Simulation summary

At the HSE06 on r2SCAN+rVV10 geometries level, monoclinic (P21/c) HfO2 with La on 6.25% of the cation sites and compensating vacancies on 1.56% of the O sites (clamped to the polar phase's (111) plane at +1% biaxial strain, in its own lowest orientation, one quasi-random Hf30La2O63 cell) (remark: not checked against measurements) shows an offset of the highest occupied level from that of the polar Pca2_1 film, aligned at the anions of -0.07 eV and a conduction band minimum relative to that of the polar Pca21 film (aligned at the anions) of -0.02 eV.
At the HSE06 on r2SCAN+rVV10 geometries level, beryllium-doped HfO₂, monoclinic P21/c polymorph, 3.12% cation-site substitution, 1.56% of O sites vacant as compensation (clamped to the polar phase's (001) plane at +2% biaxial strain, in its own lowest orientation, one quasi-random Hf31BeO63 cell) (remark: not checked against measurements) shows an offset of the highest occupied level from that of the polar Pca2_1 film, aligned at the anions of -0.05 eV and a conduction band minimum relative to that of the polar Pca21 film (aligned at the anions) of 0.03 eV.